Computed values

1. orthorhombic C7H4Cu2N6 (P2_12_12_1): r2SCAN+rVV10 electron mass parallel to the a-axis 16 m_0, effective mass of electrons along the crystallographic b axis 18 m_0
2. rhombohedral CdIn6Cl8 (R-3): r2SCAN+rVV10 ab-plane effective electron mass 1.5 m_0, conduction-band effective mass along c 1.2 m_0
3. monoclinic K2EuSi4O10F (P2_1/m): r2SCAN meta-GGA effective mass of electrons along the crystallographic b axis 28 m_0
4. Cu(SCN)2 (P-1): r2SCAN+rVV10 electron effective mass m_e* (18° off the b-axis) 7.6 m_0, effective mass of electrons at an angle of 18° to the normal of the (100) plane 22 m_0
5. NdSF (P4/nmm): r2SCAN meta-GGA ab-plane effective electron mass 0.31 m_0, conduction-band effective mass along c 0.93 m_0
6. monoclinic Rb3Ce2NpS6 (C2/m): r2SCAN+rVV10 effective mass of electrons along the crystallographic b axis 0.78 m_0, m_e* (16° from [101]) 0.79 m_0, m_e* (11° from [10−1]) 0.81 m_0
7. monoclinic C2H12MoN6O4 (P2_1/m): r2SCAN+rVV10 effective mass of electrons along the crystallographic b axis 7.9 m_0, m_e* (7° from [101]) 23 m_0
8. triclinic C16H18ClNO (P-1): r2SCAN+rVV10 effective mass of electrons at an angle of 5° to the normal of the (100) plane 14 m_0, effective mass of electrons at an angle of 2° to the crystallographic c axis 28 m_0